InGaZnO<sub>4</sub> in a low-density amorphous state at 5.53 g/cm³, Zn atom (bonded to 4 O; 3.19 Å from the defect) at an O vacancy holding one H (charge +1; as H on metal; the missing O was bonded to 1 In, 1 Ga and 1 Zn; nearest metals Zn at 1.9 Å, In at 2.1 Å, Ga at 2.7 Å, Zn at 3.4 Å and Zn at 3.4 Å)
functional: r2SCAN meta-GGA
remark: such values missed their lab check; a learned potential made the glass; includes a lasting rearrangement of the glass; the sign means little, as η is near 1
quadrupole coupling C_Q of ⁶⁷Zn: -28.1 MHz
field-gradient asymmetry η: 0.95